Be2Mn2Al3Rh5Se16 (011) surface [P2/m] by r2SCAN -> vacuum work function 5.49 eV
LaNiH4 [Cmcm], (111) surface, no spin by r2SCAN -> vacuum work function 3.17 eV